Simulation summary

(10-10)-oriented wurtzite ZnO with 3.0 HF/nm² adsorbed on a previously adsorbate-free surface, surface area of 1.34 nm² per cell by HSE06//r²SCAN+rVV10 => highest occupied state of the slab relative to the vacuum level -7.94 eV, conduction band minimum of the slab relative to vacuum -5.33 eV
polar orthorhombic (Pca21) HfO2 with N on 6.25% of the anion sites and compensating vacancies on 3.12% of the O sites, zero external stress, Hf32O58N4 periodic cell, one domain, index 1 for the long axis and 3 for the polar axis, pointing along P relative to fluorite by r²SCAN+rVV10 (remark: not checked against measurements) => elastic modulus C11 382 GPa, elastic modulus C22 437 GPa, elastic modulus C33 433 GPa, elastic modulus C23 145 GPa, elastic modulus C13 116 GPa, elastic modulus C12 151 GPa
2-atom tungsten nucleus on the surface of monolayer MoTe2, most stable configuration found, no reaction with the surface by rev-vdW-DF2 (remark: the same calculation in r2SCAN+rVV10 missed its lab check; an atom lies within the surface; includes the cost of raising sunken adatoms to the surface; rests on an intact structure that is metastable against reacting with the surface) => cluster binding energy per atom vs. separated adatoms on the surface (positive = bound) -1.74 eV, binding energy of one atom to the rest of the adsorbed cluster, relative to an isolated adatom (positive if bound) -3.48 eV
amorphous InGaZnO4 with a low mass density of 5.53 g cm⁻³, O atom (bonded to 2 In and 1 Ga; 3.83 Å from the defect) at an O vacancy (charge +2; the missing O was bonded to 2 In, 1 Ga and 1 Zn; nearest metals Ga at 2.0 Å, Zn at 2.0 Å, In at 2.2 Å, In at 2.7 Å and In at 2.8 Å) by DFT (r2SCAN) (remark: such values missed their lab check; a learned potential made the glass) => ¹⁷O C_Q 4.44 MHz, electric-field-gradient (EFG) asymmetry η 0.10
bare Si(100), with buckled dimers (p(2×2)), N atom (bonded to 2 H and C, and to Si of the surface) of intact adsorbed tBuNH2, coverage 0.85 per nm² by PBEsol ΔSCF on r²SCAN+rVV10 geometries => binding energy Eb of the nitrogen 1s level with respect to the vacuum level of the surface without adsorbates (calibrated to one measured line) 405.87 eV
Ir on Mo's site in amorphous MoN, mean over sites by DFT (r2SCAN) (remark: not checked against measurements; a learned potential made the glass) => E_sub (vs. bulk Ir and bulk Mo) 2.01 eV
bulk Co [P63/mmc], etch reaction Co(s) + CH3COOH(g) → Co(CH3COO)(g) + 0.5 H2(g) by rev-vdW-DF2//r²SCAN+rVV10 (remark: only r2SCAN+rVV10 has a lab check's verdict; its electronic state is in doubt) => ΔE_overall per atom removed 3.90 eV
free-standing ZrO2 slab (parent phase: antipolar orthorhombic Pbca, orientation: (010), cation layers: 5), bare slab, Miller indices for a 10.1 × 5.3 × 5.1 Å cell by r²SCAN on r²SCAN+rVV10 geometries (remark: not checked against measurements) => surface energy (mean of both faces) 1.7 J m-2, E_rel (reference: bulk monoclinic P21/c) 590.4 meV per cation, total energy of the corresponding bulk phase relative to the bulk m-phase (P21/c) 39.8 meV per cation, magnitude of the vacuum-level step across the film 0.00 eV
polar orthorhombic (Pca2_1) Hf0.5Zr0.5O2, Gd on 6.25% of cation sites, Ce on 3.12% of cation sites, compensating O vacancies on 1.56% of O sites, cell relaxed to zero stress, single Zr15Hf14Gd2CeO63 SQS, all units switched together via the tetragonal structure by r²SCAN+rVV10 (remark: not checked against measurements) => ΔEsw (switching barrier) 46.8 meV per formula unit, ΔE(reversed − initial), same dopant site occupancy 29.6 meV per formula unit, spontaneous polarization Ps (half the switched charge along c) 46.2 μC/cm²
gaseous MnO2Cl, name: chlorodioxomanganese by ωB97M-V//ωB97X-D3(BJ) (remark: a ground state's spin is unsure) => ΔE_relax (anion, neutral geometry → anion geometry) -0.38 eV
initially bare Mo(100), after adsorbing 5.1 N per nm², reaction N(g) → N(surface), 0.79 nm² cell by r²SCAN+rVV10 (remark: this method missed its lab check; r2SCAN+rVV10's magnetism here may be an artefact) => avg. reaction energy, zero to current coverage -7.52 eV
non-crystalline SiO2, one NO molecule, in the ring of 7 Si and 7 O forming one cell's limiting constriction, whose centre lies 2.07 Å from the nearest atom of the undistorted network, shortest contact 2.58 Å for N···O by r²SCAN+rVV10 (remark: not checked against measurements; a learned potential made the glass; the search can miss sites where the gas takes an electron or reacts) => ETS − E_gas for permeation (TS: highest point of the easiest path through the glass, gas: free-gas reference state) 0.50 eV, energy barrier for diffusion along the easiest path through the glass (highest point minus lowest-energy site) 0.86 eV, ΔE_ZPE for the barrier to permeation 0.04 eV
gas-phase reaction BH2(NiPr2) → BH2 + NiPr2 by ωB97M-V//PBE0-D3(BJ) (remark: not checked against measurements) => bond dissociation enthalpy at 298 K 552.1 kJ/mol, reaction free energy at 298 K and 1 bar 497 kJ/mol, reaction free energy at 500 K and 1 bar 460 kJ/mol, reaction free energy at 700 K and 1 bar 422 kJ/mol
gaseous 2-C4F6, name: hexafluoro-2-butyne by r²SCAN-D4//ωB97X-D3(BJ) (remark: this method's mean absolute error is over its lab check's limit) => vertical IP 12.14 eV, adiabatic electron affinity (EA_a) 1.13 eV
gaseous Ga2(C2H7N2)2H4 in the saturated vapor over solid Ga2(C2H7N2)2H4 (C2H7N2 has SMILES CN(C)[NH-]), molecular crystal, space group Cc, 2 formula units per primitive cell by PBE0-D4//rev-vdW-DF2 (remark: the same calculation in rev-vdW-DF2 missed its lab check on differences between like compounds; melting and decomposition are ignored; this method overstates metal-organics' vapor pressures, on average over tenfold) => equilibrium mole fraction at the temperature corresponding to a vapor pressure of 1 mmHg 1
chd adsorbed on Ir(111) precovered with 11.6 F per nm², 1.03 nm² cell, chd: 1,3-cyclohexadiene by RPBE//rev-vdW-DF2 (remark: the same calculation in rev-vdW-DF2 missed its lab check on clean surfaces) => adsorbate binding energy (negative = attractive) -0.59 eV, change in E_ads with respect to the pristine surface (positive = less strongly bound) 0.22 eV
Bi adatom on suspended graphene with a double vacancy in which 4 of the edge carbons are substituted by N, at its final position after adsorption by r²SCAN+rVV10 (remark: this method missed its lab check) => distance from the sheet's mid-plane 1.21 Å
bare Cu(111), dichlorobis(cyclopentadienyl)hafnium adsorbed on a full inhibitor layer of acetic acid (bound by AcOH → C2H3O2* + ½ H2; 6.7 per nm²), less one molecule per cell,, 1.48 nm² cell, gas at 10 Pa by transition-state theory on rev-vdW-DF2//r²SCAN+rVV10 (remark: not checked against measurements; the inhibitors move aside, over an unknown barrier; with estimated vibrations) => log10(equilibrium coverage) of the molecularly adsorbed species at 250 °C, as a fraction of sites and with reactions neglected -10.2
transition state of the gas-phase reaction Hf(CH3)2Cp2 + cyclo[OSiH2OSiH2OSiH2OSiH2] → Hf(OSiH2OSiH2OSiH2OSiH2CH3)(CH3)Cp2, singlet path; second reactant: a molecular model of a siloxane ring of four Si; surface modeled: silica by ωB97X-D3(BJ) => d(Hf–C) of the breaking bond 2.53 Å, Mayer bond order of the scissile hafnium–carbon bond 0.57, d(Si–O) of the breaking bond 1.71 Å, Mayer bond order of the scissile silicon–oxygen bond 0.82, forming Hf–O bond length 2.30 Å, Hf–O Mayer bond order (forming bond) 0.26
a shorted capacitor of tetragonal (P4mm) BaTiO3 (001) between TiN(001) electrodes, 17 cation planes thick, ending in TiO2, rock-salt TiN strained to fit the film, abrupt single-domain model, planes counted from the interface that the polarization points away from by r²SCAN+rVV10 (remark: not checked against measurements; the electrode is strained by up to 6.1%) => local density of states at the Fermi energy in cation plane 7 0.10 per eV per cation, local density of states at the Fermi energy in cation plane 8 0.0016 per eV per cation, local density of states at the Fermi energy in cation plane 9 0.15 per eV per cation, local density of states at the Fermi energy in cation plane 10 0.0028 per eV per cation, local density of states at the Fermi energy in cation plane 11 0.28 per eV per cation, local density of states at the Fermi energy in cation plane 12 0.0048 per eV per cation
oxidative attack of Cl2 on the Ga–P bond of the Ga(OH)2(H2O)–PH2 cluster model of GaP in water, 1 M etchant, +3 explicit H2O, multi-step oxidation by LC-ωPBE-D3(BJ)/SMD//B3LYP-D4 (remark: this method missed its lab check; includes the metal's uptake of water; the metal may hold too few waters) => free energy of the pre-reaction complex with respect to the isolated reactants at 25 °C 4.4 kJ/mol, Gibbs energy of the first intermediate relative to the separated reactants (with the bond whole and no new group other than water on the metal after the oxidant has split, 25 °C) -223.6 kJ/mol, Gibbs energy of the second intermediate relative to the separated reactants (with the bond whole and no new group other than water on the metal after the oxidant has split, 25 °C) -242.6 kJ/mol, Gibbs energy of the third intermediate relative to the separated reactants (with the bond whole and a new group other than water on the metal after the oxidant has split, 25 °C) -250.3 kJ/mol, Gibbs free energy of the fourth transition state (Ga-P bond cleavage) relative to the separated reactants at 25 °C -239.6 kJ/mol, free energy of the product complex with respect to the isolated reactants at 25 °C -364.1 kJ/mol
the gas-phase dissociative electron attachment e⁻ + PO(OH) → PO + OH⁻ by PBE0-D3(BJ)//ωB97X-D3(BJ) (remark: not checked against measurements) => thermochemical threshold at 0 K 3.07 eV
aqueous equilibrium [CeF5]²⁻ + F⁻ ⇌ [CeF6]³⁻ by r²SCAN-D4/SMD//B3LYP-D4 with no outer waters (remark: the same calculation in ωB97M-V/SMD missed its lab check; the method's mean absolute error on like measurements is 8.8 log units; Ce's f orbital was held fixed, which can move it by several kJ/mol) => lg K for complex formation at 25 °C 7.1
gaseous Co(CO)2(NO), name: dicarbonyl(nitrosyl)cobalt by binary-encounter-Bethe (BEB) theory on Hartree-Fock orbitals with an ωB97M-V threshold (remark: not checked against measurements; its ionization threshold is unsure; Hartree-Fock's electronic state may differ from DFT's; spin-contaminated) => total cross section for ionization by electron impact at 8 eV 0.0108 Å², total cross section for ionization by electron impact at 10 eV 0.163 Å², total cross section for ionization by electron impact at 12 eV 0.450 Å², total cross section for ionization by electron impact at 15 eV 0.942 Å², total cross section for ionization by electron impact at 20 eV 2.14 Å², total cross section for ionization by electron impact at 30 eV 5.12 Å²